ordered Mo1.5W0.5S3 (Pm)
functional: GFN1-xTB (tight binding)
remark: doubtful: it relaxed to a cell whose proportions differ from the given one's by over 8%
density of states within about 0.4 eV of the Fermi energy: 0.455 states/eV per atom
mixing enthalpy with respect to P21/m Mo2S3 and P21/m W2S3: -30.10 meV atom⁻¹

Ru5Pt3 (C2/m)
functional: DFT-r2SCAN
density of states within about 0.4 eV of the Fermi energy: 1.107 states/eV per atom

Zr3C2 (R-3m), neutral H interstitial, 35-atom cell
functional: DFT-PBEsol
density of states within about 0.4 eV of the Fermi energy: 0.521 states/eV per atom

Ge4Si5C3 (P3m1), neutral Si monovacancy (V_{Si}) (site 4 of 5), 48-atom cell
functional: HSEsol
density of states within about 0.4 eV of the Fermi energy: 0.100 states/eV per atom

4Hc-tantalum diselenide (P6_3mc)
functional: DFT (LDA)
density of states within about 0.4 eV of the Fermi energy: 0.661 states/eV per atom

Hf3C2N (P-3m1), neutral N vacancy, 54-atom cell
functional: r2SCAN+SOC
density of states within about 0.4 eV of the Fermi energy: 0.153 states/eV per atom

NbPt6Ga (P4/mmm)
functional: DFT-PBEsol
density of states within about 0.4 eV of the Fermi energy: 0.458 states/eV per atom

Na2MgIrO4 (P2/m), Cl replacing O (Cl_{O}) (6-fold site), 1 in 16
functional: LAK
density of states within about 0.4 eV of the Fermi energy: 0.203 states/eV per atom
spin polarization near E_F: -63.78 %
total spin magnetic moment of the cell: 3.051 μ_B
maximum local spin moment: 0.690 μ_B